Computed values

Calculations on LiCr$_{2}$F$_{6}$ in C2/c, no. 15 with r2SCAN+U yield a net spin moment of 0.78 μB/atom.
Calculations on Sr2RuO3Br in Pmc21 with r2SCAN+rVV10 yield a D$_{calc}$ of 5.78 g/cm^3, a formation energy with respect to competing phases of 399 meV per atom, a cohesive energy of 4.89 eV per atom and a density of states at the Fermi level of 0.07 per eV per atom.
Calculations on ThFe$_{2}$Si$_{2}$ in Fmmm, no. 69 with DFT (r2SCAN) yield a highest magnetic moment on any atom of 1.95 μB, a spontaneous magnetization of 0.00 T, a magnitude of the spin polarisation of the Fermi-level density of states of 0.0 % and an energy gain of the FM state over the most stable alternative spin configuration of -90 meV per magnetic atom.
With DFT (r2SCAN), we obtain for Ti$_{3}$Mo$_{2}$Si$_{3}$ in P6$_{3}$/mcm, no. 193 a net spin moment of 0.00 μB/atom.
Calculations on Sc$_{2}$Rh$_{5}$PdB$_{2}$ in P4/mmm, no. 123 with DFT (r2SCAN) yield a volume per atom of 13.8 Å³ per atom.
With r2SCAN+rVV10, we obtain for TiMnSnSb in P3m1, no. 156 a calculated band gap of 0.00 eV.
With r2SCAN+rVV10, we obtain for TlSbO$_{2}$ in C2/c, no. 15 a modulus of rigidity of 17 GPa and a modulus of elasticity of 42 GPa.
With DFT (PBE), we obtain for Be$_{6}$Si$_{3}$N$_{8}$ in P$\bar{4}$m2, no. 115 an enthalpy of formation of -1.11 eV per atom.
With an optimally tuned hybrid (PBE-based), we obtain for calcium hydroxide in P$\bar{3}$m1, no. 164 an offset of the lowest direct gap above the band gap, calculated with the optimally tuned hybrid of 0.00 eV, a tuned percentage of short-range HF exchange of 37.6 % and a quadratic spread of the Wannier function used to tune the functional of 1.11 Å².
Calculations on Tl$_{2}$Mn$_{3}$F$_{12}$ in R$\bar{3}$m, no. 166 with r2SCAN+U yield a volume per atom of 15.1 Å³ per atom.
With r2SCAN+rVV10, we obtain for Y$_{2}$Ni$_{2}$Al in Immm, no. 71 an enthalpy of formation of -0.51 eV per atom.
Calculations on NiZrF$_{6}$ in Fm$\bar{3}$m, no. 225 with r2SCAN+U yield a D$_{calc}$ of 3.41 g/cm^3 and a formation energy with respect to competing phases of 23 meV per atom.